With GGA-PBEsol, we obtain for Co<sub>2</sub>CuAl in #123 a polycrystalline P-wave velocity of 6.416 km/s, a v<sub>t</sub> (polycrystal) of 3.468 km/s and an elastic Debye temperature θ<sub>D</sub> of 518.0 K.

With GAM, we obtain for V<sub>4</sub>Ta<sub>5</sub> in #139 (cell parameters taken from V<sub>4</sub>W<sub>5</sub>) a mean density of states in a window of roughly ±0.2 eV centred on E<sub>F</sub> of 1.399 states/eV per atom.

With r²SCAN, we obtain for LuSF in #166 (strained +2.25% in shear between [0001] and [11-20]) (remark: doubtful) a CBM effective mass of 0.55 m₀.

Calculations on C<sub>4</sub>H<sub>9</sub>PO<sub>4</sub>Se in #7 (P = 4 GPa) with HLE16 yield a theoretical direct gap E<sub>g</sub>,dir of 4.239 eV.